Calculated properties

WC gives Zn4ScAlO7 (P63/mmc) (remark: doubtful: it includes the strain energy of another functional's geometry) a formation energy per atom of -2.18 eV per atom.
r2SCAN+SOC predicts that cubic Rh7Cd (Fm-3m) has a formation energy per atom of 0.03 eV per atom.